Compound	Space group	Functional	Mean spin-splitting energy ⟨ΔE⟩ at EF (r²SCAN) [meV]
hexagonal HfNiBi	P6_3mc	r2SCAN with spin-orbit coupling	50
trigonal Au3TlBi2	P3m1	r2SCAN with spin-orbit coupling	169
cubic RbPdBi	P2_13	r2SCAN with spin-orbit coupling	105
hexagonal ThRh6As4	P-6m2	r2SCAN with spin-orbit coupling	28